Calculations on Sr3Cu2O5 (Immm) with r2SCAN yield a magnetic moment of 0.00 μB per atom.
Calculations on Cr3Co (Pm-3n) with r2SCAN yield a magnetic moment of 0.02 μB per atom.
Calculations on La5Rh2 (C2/c) with r2SCAN yield a magnetic moment of 0.09 μB per atom.
With r2SCAN, we obtain for MgTi3V5O16 (P1) a magnetic moment of 0.28 μB per atom.